When a Cu-on-Ni substitution (site 2 of 4) in rhombohedral Co3PdNi4 intermetallic in R3m, rhombohedral (x_Cu = 25%) is calculated with DFT-LDA, the density of states within about 0.4 eV of the Fermi level is 1.215 states/eV per atom, the spin polarisation near the Fermi level is -52.52 %, the net spin moment of the cell is 6.752 μB and the largest spin moment on one atom is 1.691 μB.
We ran revTPSS on Co2Al5 in P63/mmc (remark: doubtful: the average over energy may be far from the value at the Fermi level itself, and can even change the other way) and found that its density of states within about 0.4 eV of the Fermi level is 0.281 states/eV per atom.
We ran HSE06 hybrid DFT on a 2D form of Sn3CuO4 (tin copper oxide) and found that its density of states within about 0.4 eV of the Fermi level is 0.085 states/eV per atom.
When V substituting for Nb in NbMo7 in P4/mmm (1 in 4) is calculated with r2SCAN meta-GGA, the density of states within about 0.4 eV of the Fermi level is 0.511 states/eV per atom.
When tetragonal MnRh2In intermetallic in P4/mmm, tetragonal ((001) biaxial strain, ε_∥ = -1%) is calculated with r2SCAN meta-GGA, the density of states within about 0.4 eV of the Fermi level is 0.528 states/eV per atom, the spin polarisation near the Fermi level is 54.73 % and the largest spin moment on one atom is 3.988 μB.
When neutral interstitial H in monoclinic Ir3Ni7 intermetallic in C2/m, monoclinic (supercell size: 30 atoms) is calculated with HSEsol, the density of states within about 0.4 eV of the Fermi level is 0.863 states/eV per atom.
When a Sb-on-Mo substitution in tetragonal TaMoN (tantalum molybdenum nitride) in P4/nmm, tetragonal (substitution level 1/8) is calculated with LAK, the density of states within about 0.4 eV of the Fermi level is 0.242 states/eV per atom.
When a Te-on-Cu substitution (site 1 of 2) in enargite-type Cu3SbS4 (substitution level 1/12) is calculated with HSE06 hybrid DFT, the density of states within about 0.4 eV of the Fermi level is 0.241 states/eV per atom.
When orthorhombic AgCuAu2Sn2 intermetallic in Cmme, orthorhombic is calculated with DFT (PBEsol), the density of states within about 0.4 eV of the Fermi level is 0.320 states/eV per atom.
We ran rVV10 on a neutral S vacancy (site 4 of 5) in Ti2Mo2S5Te3 in P3m1 (36-atom cell) and found that its density of states within about 0.4 eV of the Fermi level is 0.605 states/eV per atom.
We ran DFT (PBEsol) on a Ni-on-Cd substitution in monteponite (CdO) (substitution level 1/16) and found that its density of states within about 0.4 eV of the Fermi level is 0.229 states/eV per atom, its spin polarisation near the Fermi level is -19.98 %, its net spin moment of the cell is 2.058 μB and its largest spin moment on one atom is 1.530 μB.
When a Co-on-Ir substitution (next to 2 Fe, 8 Ir and 2 Pt) in tetragonal FeIr6Pt intermetallic in P4/mmm, tetragonal (substitution level 1/24) is calculated with DFT (PBEsol) (remark: doubtful), the density of states within about 0.4 eV of the Fermi level is 1.118 states/eV per atom, the spin polarisation near the Fermi level is -2.88 %, the net spin moment of the cell is 1.508 μB and the largest spin moment on one atom is 2.112 μB.
We ran HSEsol on orthorhombic TiMoPd6 intermetallic in Pmm2, orthorhombic and found that its density of states within about 0.4 eV of the Fermi level is 0.495 states/eV per atom.
We ran r2SCAN meta-GGA on a neutral Mg vacancy defect (12-fold site) in monoclinic CaMg8Al4 intermetallic in C2/m, monoclinic (supercell size: 26 atoms) and found that its density of states within about 0.4 eV of the Fermi level is 0.385 states/eV per atom.
When Au14ZnIn in P4/mmm is calculated with r²SCAN+SOC, the density of states within about 0.4 eV of the Fermi level is 0.316 states/eV per atom.
We ran HSE06 hybrid DFT on a neutral Sb vacancy in Ni3Sb in Pm-3n (32-atom cell) (remark: doubtful: the average over energy may be far from the value at the Fermi level itself, and can even change the other way) and found that its density of states within about 0.4 eV of the Fermi level is 0.627 states/eV per atom.